Calculated properties

LAK on r2SCAN geometries gives a Zn atom (neighbours O at 1.91, 1.98, 2.00 and 2.04 Å; nearest metal Ga at 3.11 Å; 2.27 Å from the defect) at interstitial H (charge +1; as a hydroxyl; nearest metals Zn at 2.3 Å, Ga at 2.3 Å, Zn at 2.4 Å, Ga at 2.6 Å and Ga at 2.6 Å) in amorphous ternary oxide containing gallium and zinc in a mole ratio of 1 to 1 (remark: such values missed their lab check; a learned potential made the glass) a nuclear quadrupole coupling constant C_Q of ⁶⁷Zn of -22.4 MHz and a quadrupolar asymmetry of 0.22.

LAK on r2SCAN geometries gives a Zn atom (bonded to 4 O at 1.94 to 2.04 Å) in amorphous In-Zn oxide (In:Zn = 1:5) (defect-free, quenched sample 6) (remark: such values missed their lab check; a learned potential made the glass) a nuclear quadrupole coupling constant C_Q of ⁶⁷Zn of 12.5 MHz.